First-principles data

When a La$_{\mathrm{Ti}}$ center in hexagonal Ti$_5$Si$_3$ [No. 193] (lowest of the nonequivalent sites, elemental-reference or zero-vacancy-energy bounds for the rich limits, equilibrium with other compounds disregarded) is calculated with RPBE on r²SCAN geometries (remark: not checked against measurements), the solution energy (Ti-rich, La from bulk La) is 2.21 eV and the solution energy (Si-rich, La from bulk La) is 1.01 eV.

When the reaction Ni(iPr-dad)2(g) + 25/2 O2(g) → Ni(s) + 12 CO2(g) + 4 HCN(g) + 13 H2(g) + H2O(g) (iPr-dad: 1,4-diisopropyl-1,4-diazabutadiene) is calculated with ωB97M(2) with measured sublimation enthalpies (remark: the same calculation in ωB97M-V missed its lab check), the reaction enthalpy at 298 K is -44.72 eV.

We ran r²SCAN on HSE06 geometries on a Rh$_{\mathrm{i}}$ center in β-Si$_3$N$_4$ [No. 176] (charge -2, spin 1/2, about C3h symmetry, nucleus: N with 3 Si at 1.73 to 1.74 Å, 6.0 Å from the atom with the most spin, mean of 6 alike) (remark: this charge is never the stable one; in a test radical the isotropic part was over 25% off the all-electron value) and found that its isotropic ¹⁴N hyperfine coupling a is 1.74 MHz and its axial ¹⁴N hyperfine coupling b (A∥ = a + 2b) is 0.09 MHz.

When a C atom (in C3H9HfNO; bonded to 3 H and N) of the adsorbed product of the step (O)2Hf(NEtMe)2* + H2O → (O)2Hf(NEtMe)(OH)* + HNEtMe (earlier: Hf(NEtMe)4 binds at O-H and loses NEtMe as HNEtMe, then the grafted group loses NEtMe as HNEtMe to another O-H) on a-SiO$_2$ (4.1 OH/nm²) (surface concentration Γ = 0.69 nm⁻²) is calculated with HSE06 ΔSCF on r²SCAN+rVV10 geometries (remark: not checked against measurements; one small patch, and a learned potential made the glass; the surface is metastable, as it has a lower form; the product may have lower forms), the core-level C 1s binding-energy shift (relative to C bonded to 3 H and N in gaseous Hf(NEtMe)4, a mean over 4 such atoms) is 0.16 eV.

We ran DFT (r2SCAN) on an In atom (with a share of the trapped electrons; neighbours O at 2.09, 2.11, 2.25 and 2.33 Å; nearest metal Ga at 2.63 Å; 2.56 Å from the defect) at interstitial H (charge -1; as a hydroxyl; nearest metals Ga at 2.4 Å, In at 2.6 Å, Ga at 2.6 Å, Ga at 2.9 Å and In at 3.2 Å) in amorphous InGaO_x (In/Ga = 1/5) (remark: a learned potential made the glass; metals trap two of the electrons, and in HSE06 such forms are almost never as stable as charge +1; includes a lasting rearrangement of the glass) and found that its gain of s electrons in the atom's sphere (relative to the same atom without the defect) is 0.10.

When the (12 5 5) facet of cubic W [No. 229] (stepped surface with (211) terraces, unreconstructed) is calculated with DFT (PBEsol) (remark: not checked against measurements), the surface energy is 3.95 J/m².

We ran harmonic transition-state theory on rev-vdW-DF2 on the decomposition of AlH(CH$_3$)$_2$* to AlH(CH$_3$)* + CH$_3$* on CH$_2$CHCH$_2$-covered Al/Ir-terminated IrAl(110) at 2.9 CH$_2$CHCH$_2$/nm² (A = 1.02 nm²) (remark: this method missed its lab check on clean surfaces' barriers; a bond is so stretched that an adsorbate may be little more than its pieces; the barrier may be far too high, as the path may not begin at the reactant's lowest pose) and found that its log10 of the backward rate constant in s⁻¹ (300 °C, per site at unit coverages) is 0.1.

We ran harmonic transition-state theory on optB88-vdW//rev-vdW-DF2 on HCOOH* → COOH* + H* on ethylbenzene-precovered Mo(321) (1.2 molecules/nm²) (1.67 nm² cell, PhEt: ethylbenzene) (remark: the same calculation in rev-vdW-DF2 missed its lab check on clean surfaces' barriers; any barrier to entering the layer is left out) and found that its log10 of the reaction probability per collision from the gas (300 °C, if the layer doesn't block it) is 0.0.

We ran ωB97M-V/SMD//B3LYP-D4 on the first transition state in the aqueous cleavage of the Si-O bond of Si(OH)2-O in the ring Si(OH)2O(SiH2O) (a cluster model of strained SiO2) by water (helped by NH3) (3 further explicit waters, etchant at 1 mol/L, associative path; at this point: Si-O forms and H transfer) and found that its Si-O Wiberg bond order (bond to the leaving group) is 0.65, its intrinsic atomic orbital charge on the central Si is 1.88 e, its intrinsic atomic orbital charge on the leaving O is -1.05 e and its Si-O Wiberg bond order (forming bond) is 0.15.

We ran TASK on an O vacancy next to 2 substitutional N on 2 neighboring O sites, near the interface of amorphous Al$_2$O$_3$ on amorphous SiO$_2$ (1.2 Å into the a-Al$_2$O$_3$ from interface 1) (remark: one site in one model; shallow levels aren't counted; includes a wider rearrangement of the stack) and found that its stable charge with the Fermi level at the VBM of amorphous Al2O3 is 1 e and its stable charge with the Fermi level at the CBM of amorphous Al2O3 is -4 e.

We ran rev-vdW-DF2 on a bilayer of GaSe-type GaInS2 (S-Ga-In-S from the bottom) on ZrS2 sliding from AbC AbbA to AbC BccB stacking (stacking notation starts at the bottom, capitals mark anions, common in-plane lattice imposed on the layers) (remark: not checked against measurements) and found that its lattice constant is 3.695 Å, its change in the electrostatic potential step (vacuum above minus below) is 2.8 mV, its switchable 2D polarization (half the magnitude of the change in the vertical dipole per area) is 0.013 pC/m and its peak interlayer shear stress (out of AbC AbbA stacking) is 433 MPa.

When the gas-phase ligand exchange SiH(N(CH3)2)3 + Al(CH3)3 → SiH(CH3)(N(CH3)2)2 + Al(N(CH3)2)(CH3)2 is calculated with transition-state theory with Eckart tunneling on PBE0-D3(BJ)//ωB97X-D3(BJ) (remark: not checked against measurements; a lower saddle may exist), the log10 of the rate constant in cm³ molecule⁻¹ s⁻¹ (100 °C, high-pressure limit) is -20.9, the log10 of the rate constant in cm³ molecule⁻¹ s⁻¹ (200 °C, high-pressure limit) is -20.0, the log10 of the rate constant in cm³ molecule⁻¹ s⁻¹ (300 °C, high-pressure limit) is -19.3 and the log10 of the rate constant in cm³ molecule⁻¹ s⁻¹ (400 °C, high-pressure limit) is -18.8.

When gas-phase [Co(tmeda)Cl$_2$] + Cl ⟶ [Co(CH$_3$N(CH$_2$)CH$_2$CH$_2$N(CH$_3$)CH$_3$)Cl$_2$] + HCl (tmeda: tetramethylethylenediamine) is calculated with PBE0-D3(BJ)//ωB97X-D3(BJ) (remark: the same calculation in ωB97M-V missed its lab check on transition metals' reaction enthalpies; spin-contaminated), the reaction enthalpy at 298 K is -75.1 kJ/mol.

When the aqueous cleavage of the Si-N bond of Si(OH)3-NHSi(OH)3 (a cluster model of silicon nitride) by F⁻ with NH4⁺ (3 further explicit waters, etchant at 1 mol/L, its parts already together, associative path) is calculated with ωB97M-V/SMD//B3LYP-D4 (remark: this method missed its lab check), the Gibbs energy of the reactant complex relative to the separated reactants (25 °C) is -0.9 kJ/mol, the Gibbs energy of the first transition state relative to the separated reactants (Si-F forms, 25 °C) is 30.9 kJ/mol, the Gibbs energy of the first intermediate relative to the separated reactants (adduct, 25 °C) is 19.3 kJ/mol, the Gibbs energy of the second transition state relative to the separated reactants (H transfer, 25 °C) is 34.9 kJ/mol, the Gibbs energy of the second intermediate relative to the separated reactants (adduct, 25 °C) is 3.5 kJ/mol and the Gibbs energy of the third transition state relative to the separated reactants (Si-N breaks, 25 °C) is 18.7 kJ/mol.

When the reaction Si-O + H2S → Si-SH + H-O of one molecule with one Si-O bond in a-SiOCN (11 at.% H, Si$_{40}$O$_{40}$N$_{18}$C$_{10}$H$_{14}$ supercell) (one bond selected for low E$_{TS}$, r = 1.63 Å, CN(attacked Si) = 4 O, CN(leaving O) = 2 Si, θ(Si–O–Si) = 156°) is calculated with r²SCAN+rVV10 (remark: barely checked against measurements; the glass is a bond-switching model; probably about 0.2 eV too low, to judge by coupled cluster on molecules), the transition-state energy (relative to the free gas and the empty glass) is 0.98 eV and the activation barrier (from the molecule's lowest state beside the bond) is 1.54 eV.

When one Ar atom captured by the Ti monovacancy in hexagonal Ti$_2$AlC [No. 194] (5 Ti and 7 Al neighbouring Ar, after migration of one Al from its own sublattice to that of Ti) is calculated with DFT (r2SCAN) (remark: rough, from a coarse k-mesh), the relaxation volume is 4.1 Å³.

We ran PBEsol on r²SCAN geometries on one impact of a neutral 5 eV H atom on clean (100) surface of MgO (incident along the normal, on a line that passes 1.09 Å from O at the top and 1.11 Å from Mg at the top, slab at 0 K, at the moment of the greatest force on the projectile) (remark: not checked against measurements; one trajectory, not a mean) and found that its potential energy (relative to the slab at rest and the projectile far away) is 3.00 eV.

We ran PBEsol on HSE06 geometries on C$_{\mathrm{N}}$–N$_{\mathrm{O}}$ in sinoite (Si$_2$N$_2$O) (charge -1, spin 1/2, about C1 symmetry, nucleus: O with 2 Si at 1.62 to 1.63 Å, 2.81 Å from the atom with the most spin) and found that its isotropic ¹⁷O hyperfine coupling a is -6.06 MHz, its axial ¹⁷O hyperfine coupling b (A∥ = a + 2b) is -3.58 MHz, its quadrupole coupling eQVzz/h of ¹⁷O is -4.76 MHz and its net spin on the atom (in its Voronoi cell) is 0.023 electrons.

When a Zn atom (neighbours O at 1.96, 1.97, 1.97 and 1.98 Å; nearest metal Ga at 3.04 Å; 4.7 Å from the defect) at an O vacancy holding one H (charge 0; as H on metal; the missing O was bonded to 2 In and 2 Zn; nearest metals In at 1.9 Å, Zn at 2.2 Å, In at 2.3 Å, Zn at 2.3 Å and In at 3.3 Å) in amorphous In-Ga-Zn oxide (In:Ga:Zn = 4:2:3) is calculated with LAK on r²SCAN geometries (remark: not checked against measurements; a learned potential made the glass; the isotropic part lacks core polarization; this form is never the stable one in HSE06), the isotropic ⁶⁷Zn hyperfine coupling is 9.4 MHz, the principal ⁶⁷Zn hyperfine value (smallest in size) is 8.4 MHz, the principal ⁶⁷Zn hyperfine value (middle in size) is 9.1 MHz and the principal ⁶⁷Zn hyperfine value (largest in size) is 10.7 MHz.

We ran DD-PBE0 on HSE06 geometries on Ca on Hf's site next to Ta on Hf's site in monoclinic HfO2 [P21/c] (charge -2, spin 1/2, about C1 symmetry, nucleus: Ca with 7 O at 2.21 to 2.42 Å, part of the defect, 3.28 Å from the atom with the most spin) (remark: the isotropic part lacks core polarization) and found that its isotropic ⁴³Ca hyperfine coupling a is -0.36 MHz and its axial ⁴³Ca hyperfine coupling b (A∥ = a + 2b) is -0.14 MHz.

We ran r²SCAN+rVV10 on Si(111)-F surface with 6.9 nm⁻² of additional adsorbed F on top of one F per top Si atom (cell area 1.15 nm²) (remark: a rebuilt layer, which a real surface needn't reach; this method missed its lab check on level shifts) and found that its highest occupied level of the slab's upper half (relative to vacuum) is -6.93 eV and its lowest unoccupied level of the slab's upper half (relative to vacuum) is -5.45 eV.

We ran r²SCAN with semicore states on an O atom (bonded to 2 Ga and 1 Zn at 1.85 to 1.95 Å) (the higher in coupling of 2 such) in amorphous GaZnO_x (Ga/Zn = 1/1) (defect-free, melt-quenched sample 8) (remark: such values missed their lab check; a learned potential made the glass) and found that its quadrupole coupling C_Q of ¹⁷O is 6.39 MHz.

When an O atom (bonded to 2 In and 2 Zn; 3.25 Å from the defect) at an O vacancy (charge +2; the missing O was bonded to 1 Ga and 2 Zn; nearest metals Zn at 2.1 Å, Ga at 2.1 Å, Zn at 2.9 Å, In at 2.9 Å and Ga at 3.1 Å) in a-InGaZnO$_4$ (cooling rate 3 K/ps) is calculated with LAK on r²SCAN geometries (remark: such values missed their lab check; a learned potential made the glass; includes a lasting rearrangement of the glass), the quadrupole coupling C_Q of ¹⁷O is 2.65 MHz.

When the gas-phase ion-pair formation e⁻ + SiPhCl3 → SiPhCl2⁺ + Cl⁻ + e⁻ is calculated with CCSD(T)//ωB97X-D3(BJ) (remark: not checked against measurements), the thermochemical threshold energy at 0 K is 8.03 eV.

We ran hybrid DFT (HSE06) on Fe$_{\mathrm{Ga}}$–Li$_{\mathrm{Ga}}$ in GaN (charge-state-specific ground-state geometry) (remark: not checked against measurements) and found that its change in formation energy at a hydrostatic volume change of -1.5% (charge -2, Fermi level at the valence band top) is 46 meV, its change in formation energy at a hydrostatic volume change of +1.5% (charge -2, Fermi level at the valence band top) is -56 meV, its change in formation energy at -2% biaxial strain in the (001) plane (charge -2, Fermi level at the valence band top) is -31 meV, its change in formation energy at +2% biaxial strain in the (001) plane (charge -2, Fermi level at the valence band top) is -353 meV, its change in formation energy at -1% strain under uniaxial stress along [100] in the most favourable orientation (charge -2, Fermi level at the valence band top) is -77 meV and its change in formation energy at +1% strain under uniaxial stress along [100] in the most favourable orientation (charge -2, Fermi level at the valence band top) is -86 meV.

When Zr$_{\mathrm{Y}}$–H$_{\mathrm{i}}$ in cubic Y$_2$O$_3$ [No. 206] (charge 0, C1 symmetry, local vibrational mode: the 2nd highest of 3) is calculated with HSE06 at r²SCAN's lattice, the harmonic wavenumber is 1109 cm-1.

We ran hybrid DFT (HSE06) on an Al vacancy near the heterointerface of Al$_{0.25}$Ga$_{0.75}$N grown pseudomorphically on GaN(0001) (6.1-Å depth in Al$_{0.25}$Ga$_{0.75}$N relative to interface 2, where Al$_{0.25}$Ga$_{0.75}$N meets the (000$\bar{1}$) N-face of GaN, 4 bonds to N) (remark: one site in one model; shallow levels aren't counted; the defect moves or rebonds away from this site) and found that its stable charge with the Fermi level at the VBM of GaN is 3 e and its stable charge with the Fermi level at the CBM of GaN is -3 e.

When the reactant complex of the gas-phase protolysis Cu(dmap)2 + CH3CH(CH3)OH → Cu(CH3CH(CH3)O)(dmap) + Hdmap (doublet; Hdmap: 1-dimethylamino-2-propanol, dmap: 1-dimethylamino-2-propoxide) is calculated with PW6B95-D3(BJ)//ωB97X-D3(BJ) (remark: not checked against measurements), the enthalpy at 298 K relative to the separated reactants is -48.9 kJ/mol.

When a Fe$_{\mathrm{i}}$ center in cubic ordered Ga$_{0.875}$Al$_{0.125}$As [No. 216] (chemically ordered alloy) is calculated with DFT (r2SCAN), the distance from the Fe atom to its nearest neighbour, As (charge +2) is 2.46 Å, the distance from the Fe atom to its nearest neighbour, Ga (charge +1) is 2.53 Å and the distance from the Fe atom to its nearest neighbour, Ga (charge 0) is 2.46 Å.

We ran RPBE on grain boundary diffusion of Sn along the Σ5 (210)[001] symmetric tilt grain boundary in fcc Rh (remark: the same calculation in r2SCAN missed its lab check) and found that its energy of the substitutional Sn above the most stable state of Sn there is 0.00 eV, its energy of the pair of substitutional Sn and a vacancy on Rh sites above the most stable state of Sn there is 0.35 eV and its energy of the Sn interstitial or interstitialcy above the most stable state of Sn there is 0.99 eV.

We ran DFT (r2SCAN) on a Ga atom (neighbours O at 1.81, 1.84 and 1.91 Å; H at 1.56 Å; nearest metal In at 3.19 Å; 1.56 Å from the defect) at an O vacancy holding two H (charge 0; as two H on metals; the missing O was bonded to 3 Ga; nearest metals Ga at 2.1 Å, Ga at 2.3 Å, Ga at 2.9 Å, Zn at 3.0 Å and Ga at 3.2 Å) in amorphous indium gallium zinc oxide with an atomic ratio of In:Ga:Zn = 1:4:1 (remark: such values missed their lab check; a learned potential made the glass; includes a lasting rearrangement of the glass) and found that its quadrupole coupling C_Q of ⁷¹Ga is 23.3 MHz and its field-gradient asymmetry η is 0.78.

We ran hybrid DFT (HSE06) on Ge$_{\mathrm{Zr}}$–Nb$_{\mathrm{Zr}}$ in monoclinic ZrO$_2$ (charge 0, spin 1/2, about C1 symmetry, nucleus: O with 3 Zr at 2.10 to 2.22 Å, 2.42 Å from the atom with the most spin) (remark: this charge is never the stable one) and found that its principal ¹⁷O hyperfine value (smallest in size) is -30.7 MHz, its principal ¹⁷O hyperfine value (middle in size) is -30.8 MHz, its principal ¹⁷O hyperfine value (largest in size) is -57.7 MHz and its core-polarization part of the isotropic ¹⁷O hyperfine coupling is 6.89 MHz.